Calculated properties

compound, system, method, remark, deformation energy of the surface [eV], deformation energy of the adsorbate [eV], interaction energy of the deformed adsorbate and surface [eV], nonlocal dispersion term of the adsorption energy [eV]
AlMe3 adsorbed on α-cristobalite SiO2(101) with 4.9 Si-H per nm², "coverage 0.61 per nm², intact", r²SCAN+rVV10, -, 0.14, 0.20, -0.92, -0.30
acetone adsorbed on bare monoclinic HfO2(-111), "coverage 0.76 per nm², intact", r²SCAN+rVV10, a bond of the surface opens, 1.62, 1.88, -5.25, -0.36
"aniline adsorbed on Si(100)-(2×1), with one Cl on each dimer atom", "coverage 0.85 per nm², intact", r²SCAN+rVV10, -, 0.00, 0.00, -0.39, -0.24
NEt3 adsorbed on bare TiN(100), "coverage 0.86 per nm², intact", r²SCAN+rVV10, -, 0.09, 0.22, -1.47, -0.63
"(di-sec-butylamino)silane adsorbed on hydroxylated α-Al2O3(0001), with 15.3 bridging OH per nm²", "coverage 0.73 per nm², intact", r²SCAN+rVV10, -, 0.01, 0.03, -0.86, -0.54